1. Ag2HgSiTe2Se2 [C2, no. 5]: r2SCAN+rVV10 heat of formation -0.19 eV per atom